Computed values

initially bare amorphous InGaZnO4, after replacing 0.9 O per nm² by 2 Cl each (1.16 nm² cell) was studied in r2SCAN+rVV10 (remark: one patch of a glass that a learned potential made), where its mean net atomic charge (Bader) of added Cl with 3 Zn neighbors equals -0.62 e and its average Cl-Zn distance for added Cl with 3 bonded Zn neighbors equals 2.440 Å.
Within LDA, strontium-doped HfO2 in the polar Pca2_1 phase, Sr on 3.12% of cation sites with compensating V_O on 1.56% of O sites ((001) thin film, in-plane biaxial strain 0%, one Hf31SrO63 quasirandom supercell, homogeneous ferroelectric switching along the Pbcm path in which O²⁻ penetrates the cation planes) (remark: the same calculation in r2SCAN+rVV10 missed its lab check; real films switch at far lower fields) is found to have an intrinsic switching field from the maximum slope of the energy path, forward of 20.5 MV/cm and a backward intrinsic coercive field (maximum-slope estimate from the switching path) of 19.6 MV/cm.
Within ωB97M-V/SMD//B3LYP-D4, the aqueous cleavage of the Ga-O bond of Ga(OH)2(H2O)-OIn(OH)2(H2O) (a cluster model of an oxide of In, Ga, Zn or Sn, such as IGZO or ITO) by F⁻ (pathway with the entering group first bound to the metal, at 1 M etchant with 3 more explicit waters) (remark: this method missed its lab check; the change with temperature is unreliable; the metal has fewer neighbors than in many solids, so may react far more easily than its film; the metal may hold too few waters; ωB97M-V's barriers on metals are below measured ones; forms with a further bridge, which can be much lower, were left out) is found to have an overall free-energy barrier ΔG‡ (80 °C, largest climb from the reactants or any earlier minimum) of 26.9 kJ mol⁻¹ and a lg(k/s⁻¹) per bond from Eyring theory at 80 °C and c(etchant) = 1 mol/L of 8.9.
Within ωB97M-V//ωB97X-D3(BJ), the gas-phase dissociative electron attachment e⁻ + Co(MeCp)2 → Co(MeCp)⁻ + MeCp (remark: not checked against measurements) is found to have a thermochemical threshold at 0 K of 2.96 eV.